Calculated properties

According to rev-vdW-DF2, adsorbed CH3C(CH3)O on the Si termination of C49-TiSi2(021) (indexed with a < c < b) (remark: the surface itself rearranges) has a shortest bond from adsorbate C to surface Si of 1.97 Å, a shortest bond from adsorbate O to surface Ti of 1.81 Å, a C-C bond length within the adsorbate of 1.52 Å and a C-O bond length within the adsorbate of 1.42 Å.
According to rev-vdW-DF2, CH3N(CH3)CHCH2 on the Ni/Si-terminated NiSi(010) surface (b < a < c setting) has a shortest bond from adsorbate C to surface Si of 1.94 Å, a shortest bond from adsorbate N to surface Ni of 2.09 Å, a C-C bond length within the adsorbate of 1.52 Å and a longest C-N bond length within the adsorbate of 1.52 Å.